DFT results

PBEsol run on rubidium gold selenide (RbAuSe) in Cmcm, No. 63 finished: longest Rb bond length in the first coordination shell = 4.076 Å
HSE06 run on Cs3I2ORb in Immm, No. 71, -1% biaxial strain in the (001) plane finished: longest Rb bond length in the first coordination shell = 2.839 Å, perpendicular strain ε_⊥ along the (001) normal = 0.491 %
r2SCAN run on rubidium scandium telluride (RbSc5Te8) in C2/m, No. 12, -1% uniaxial strain along [100] finished: longest Rb bond length in the first coordination shell = 4.193 Å, average Poisson strain = 0.265 %
r2SCAN run on Cs3RbSn4Bi4 in Cm, -1.5% uniaxial strain along [001] finished: longest Rb bond length in the first coordination shell = 3.837 Å, average Poisson strain = 0.459 %
HSE06 run on CsRb2CdF5 in Immm, -1.5% biaxial strain in the (100) plane finished: longest Rb bond length in the first coordination shell = 2.944 Å, perpendicular strain ε_⊥ along the (100) normal = 0.874 %
HSE06 run on rubidium aluminum phosphide (RbAlP) in C2/m, No. 12, +1.6% uniaxial strain along [010] finished: longest Rb bond length in the first coordination shell = 4.019 Å, average Poisson strain = -0.291 %
HSE06 run on Rb4SeTe3 in Pm, No. 6, +1.5% biaxial strain in the (001) plane finished: longest Rb bond length in the first coordination shell = 4.385 Å, perpendicular strain ε_⊥ along the (001) normal = -1.080 %
PBEsol run on AmF2O2Rb in R-3m, No. 166, +2.25% biaxial strain in the (11-20) plane (remark: doubtful) finished: longest Rb bond length in the first coordination shell = 3.128 Å
PBEsol run on Rb2Pt3S4 in Fmmm, -3% biaxial strain in the (001) plane finished: longest Rb bond length in the first coordination shell = 4.621 Å, perpendicular strain ε_⊥ along the (001) normal = 3.372 %
HSE06 run on rubidium sodium arsenide (RbNa5As2) in Immm, No. 71, -0.5% biaxial strain in the (010) plane finished: longest Rb bond length in the first coordination shell = 3.810 Å, perpendicular strain ε_⊥ along the (010) normal = 0.164 %